HISS gives N replacing O, with added F, close to the interface of the a-SiO2/a-InGaZnO4 heterostructure, model no. 2 (3.5 Å into the amorphous InGaZnO4 from interface 1) (remark: one site in one model; the glass itself may hold the carrier; includes a wider rearrangement of the stack; an unsure charge correction; its depth differs with its charge; the same calculation in HSE06 missed its lab check) a thermodynamic transition level ε(+4/-2) relative to the valence band maximum of amorphous InGaZnO4 of 2.80 eV.